Calculated properties

crystal & symmetry & case & theory & remark & result \\
\hline
gas-phase dissociative electron attachment e⁻ + SnMeBr → SnMe + Br⁻ & - & - & CCSD(T)//ωB97X-D3(BJ) & not checked against measurements & thermochemical threshold energy at 0 K 0.15 eV \\
baddeleyite-type hafnium oxide & - & substitutional copper impurity at the hafnium site, charge -3 & r2SCAN & such values missed their lab check, which had only other elements; the frozen core may make Hf's shifts 10 to 20% too large & initial-state Hf 4f binding-energy shift from the perfect crystal (one atom 4.0 Å from the defect's centre) -0.88 eV \\
indium gallium zinc oxide (ZnInGaO₄) & R3m, no. 160 & substitutional iridium impurity at the gallium site & DD-RSH-CAM & a charge may not be stable; the carriers may be the host's own & highest stable charge 4 e \\
amorphous Al₂O₃ with 7.2 OH/nm² & - & reaction O-[C4H12NSi]* + Mo(NMe2)4 → O-Mo(NMe2)3* + [C4H12NSi]NMe2 (Mo(NMe2)4 = tetrakis(dimethylamido)molybdenum) at a full inhibitor layer of bis(dimethylamino)dimethylsilane (bound by SiMe2(NMe2)2 + H* → SiC4H12N* + C2H7N; 1.8 per nm²), 1.11 nm² cell, gas at 10 Pa & transition-state theory on HSE06-D3(BJ)//r2SCAN+rVV10 & not checked against measurements; an unconfirmed saddle; its electronic state is in doubt; one patch of a glass that a learned potential made; the slab has a lower form; with estimated vibrations & log10 of the rate constant of the reaction from the adsorbed state in s⁻¹ (250 °C) -18.0 \\
amorphous SiO2 with 4.1 OH per nm² & - & band of the antisymmetric C-H stretch of CH3 bonded to N (the higher in wavenumber of 2 such; 4 modes per cell) at the reacting site after the step O-H* + SiMe2(NMe2)2 → O-SiMe(NMe2)2* + CH4, 1.5 nm² cell & r2SCAN+rVV10 & such values missed their lab check in r2SCAN+rVV10; one small patch, and a learned potential made the glass; the product may have lower forms & harmonic wavenumber of the band's lowest mode 3091 cm-1; harmonic wavenumber of the band's highest mode 3117 cm-1 \\
the reaction PF2O* → PFO* + F* on Ru(0001) & - & - & optB88-vdW//rev-vdW-DF2 & the same calculation in rev-vdW-DF2 missed its lab check & activation barrier from the adsorbed reactant 0.85 eV \\
Al₂Ti & Cmmm, no. 65 & titanium-site vacancy, with the a axis shorter than b & RPBE + transition-state theory with r2SCAN vibrations & the same calculation in r2SCAN missed its lab check on diffusion in compounds; uses lower magnetic states in which it wasn't relaxed & log10 of the defect's own diffusion coefficient in cm²/s at 300 °C (along a) -20.5 \\
clean Ir(111) & - & adsorbed product of the step N2H4 → NH2* + NH2* (N2H4 dissociates at its N-N bond), coverage 0.98 per nm² & r2SCAN on r2SCAN+rVV10 geometries & the product may have lower forms & work function with the adsorbate 4.36 eV \\
the gas-phase reaction BMe(NMe2)2 → BMe(NMe2) + NMe2 & - & - & CCSD(T)//PBE0-D3(BJ) & not checked against measurements & bond dissociation enthalpy at 298 K 455.2 kJ/mol \\
a-InGaO (In:Ga = 1:2) & - & Ga atom (neighbours O at 1.85, 1.90, 1.99 and 2.03 Å; nearest metal Ga at 2.73 Å; 1.8 Å from the defect) at an O vacancy (charge +1; the missing O was bonded to 3 Ga; nearest metals Ga at 1.8 Å, Ga at 2.0 Å, Ga at 2.2 Å, In at 3.3 Å and Ga at 3.4 Å) & LAK on r2SCAN geometries & a learned potential made the glass; this form is never the stable one in HSE06 & net s spin on the atom (in its PAW sphere) 0.044 electrons; net p spin on the atom (in its PAW sphere) 0.053 electrons; net d spin on the atom (in its PAW sphere) 0.013 electrons \\
interstitial O at the asymmetric 52.2° grain boundary (3 -4 0)/(2 -11 10) (Σ75) in fcc Rh & - & site ranked 84 of 164 from the most stable by a learned potential, 0.92 solute atoms per nm² & r2SCAN + Landauer transport & this method missed its lab check on pure metals' clean boundaries & specific resistance added to the clean boundary's 0.037 fΩ m²; specific resistance 0.451 fΩ m²; mean electron reflection probability (incident from the (3 -4 0) grain) 51.4 %; mean electron reflection probability (incident from the (2 -11 10) grain) 51.0 %; Landauer conductance per area 1.136 ×10¹⁵ S/m² \\
dissociation of adsorbed SiHOCH₃ into adsorbed CH₃O and SiH on the Si-terminated TaSi₂(101̄2) surface & - & - & optB88-vdW//rev-vdW-DF2 & the same calculation in rev-vdW-DF2 missed its lab check; the surface itself rearranges & activation barrier from the adsorbed reactant 0.21 eV \\